* Ni_Si in TiSi(210) (Si/Ti-terminated, site depth 0.7 Å), axes labelled so that b < c < a: rev-vdW-DF2 (remark: this method missed its lab check on pure metals) formation energy of substitutional Ni with respect to elemental solid Si and ferromagnetic bulk Ni 1.02 eV, segregation energy ΔE_seg referenced to a like site 5.0 Å beneath the surface (negative values favour this site) 0.16 eV
* Mg_Si defect 2.3 Å beneath the Mo/Si-terminated tetragonal MoSi₂(110) surface: r²SCAN+rVV10 on rescaled rev-vdW-DF2 geometries (remark: the same calculation in rev-vdW-DF2 missed its lab check on pure metals) reaction energy ΔE for host + Mg(s) → Mg-substituted host + Si(s) 1.62 eV, segregation energy ΔE_seg referenced to a like site 4.5 Å beneath the surface (negative values favour this site) 0.07 eV
* Mo in place of one Si atom 5.1 Å below the Si/Ti-terminated Ti5Si3(0001) surface: rev-vdW-DF2 (remark: this method missed its lab check on pure metals) reaction energy ΔE for host + Mo(s) → Mo-substituted host + Si(s) 2.88 eV